First-principles data

Calculations on Ag2HgGeTe2S2 (space group C2) with r2SCAN+rVV10 yield a compression modulus of 42 GPa.
With r2SCAN+rVV10, we obtain for Sn2GeTe3 (space group P-3m1) a compression modulus of 50 GPa.